crystal  space group  system  functional  remark  result  lab value
tetragonal O6 Sn2 Ti1  No. 136  -  derived from a search for surface states (r2SCAN)  -  surface-to-bulk band gap ratio (semilocal DFT) 71 %  -
wakefieldite (YVO4)  -  -  r2SCAN+U  -  rigidity modulus 53 GPa; elastic modulus (E) 141 GPa  Young's modulus = 133 GPa
diamond-cubic Ge  -  -  DFT-r2SCAN  -  K0 71 GPa  bulk modulus = 77.2 GPa (diamond, 298 K)
Cs3GeTe3  C2/c  (101) surface  r2SCAN+rVV10  perhaps lowered by a distortion  surface formation energy 0.35 J m-2  -
monoclinic Ca3 O12 Pb1 Ti4  No. 6  -  DFT-r2SCAN  -  net spin moment 0.00 μ_B/atom  -
Ba8Sr7Bi8In8VO48  P1  -  DFT-PBEsol  -  cell volume per atom 14.8 Å3/atom  -
KTeF5  Pbcm  -  DFT-HSE06  -  calculated Eg^dir 7.02 eV; calculated band gap with SOC 6.79 eV  -
orthorhombic ordered Hg0.25Cd0.75O  No. 31  -  HSE06 with spin-orbit coupling where it matters, at 300 K  -  m*_DOS,e (HSE06) 0.12 m0  -
tetragonal C1 Ce1 N1 Th1  No. 123  -  DFT-r2SCAN  -  cell volume per atom 18.0 Å3/atom  -
monoclinic Cs2 Se4 Si1  No. 12  -  r2SCAN+rVV10  -  K0 17 GPa  -
rhombohedral Ga4 P4 S1 Zn1  No. 160  -  DFT-r2SCAN  -  net spin moment 0.00 μ_B/atom  -
Ca2CoTaO6  P21/m  -  r2SCAN+U  -  largest atomic magnetic moment 2.98 μ_B; μ_0M_s 0.00 T; energy change from FM to the most stable non-FM ordering -143 meV per magnetic atom  -